{"formula": "beta-NiO4U", "xc": "r2SCAN+U", "gravimetric capacity when filled with Li [mAh/g]": 73}